InGaZnO4 in a low-density amorphous state at 4.75 g/cm³, O atom (bonded to 1 In, 1 Ga and 1 Zn at 1.85 to 2.11 Å), non-defective cell, melt-quench realization 4 | LAK on r²SCAN geometries (remark: such values missed their lab check; a learned potential made the glass) | ¹⁷O C_Q 2.82 MHz
amorphous In-Ga-Zn-O (In:Ga:Zn = 5:1:6), O atom (bonded to 3 In and 1 Zn at 2.12 to 2.19 Å), non-defective cell, melt-quench realization 2 | HSE06 on r²SCAN geometries (remark: such values missed their lab check; a learned potential made the glass; the sign means little, as η is near 1) | ¹⁷O C_Q -3.64 MHz